B2 NiMn (Pm-3m) | revPBE | total magnetic moment per atom: 2.20 μB/atom